First-principles data

r2SCAN predicts that an O atom (bonded to 1 Ga and 3 Zn; 2.68 Å from the defect) at an O vacancy (charge +2; the missing O was bonded to 2 In and 2 Zn; nearest metals Zn at 2.0 Å, In at 2.2 Å, In at 2.5 Å, Zn at 2.6 Å and Ga at 3.1 Å) in InGaZnO4 in the amorphous phase (remark: not checked against measurements; a learned potential made the glass; includes a lasting rearrangement of the glass; without the cell's charged background, about 0.2 eV higher per unit of positive charge; with the core hole its sign may differ) has an initial-state contribution to the O 1s binding energy shift from the average over O atoms in the defect-free film of 0.71 eV and an initial-state chemical shift of the O 1s XPS binding energy from the same atom's defect-free value of 0.25 eV.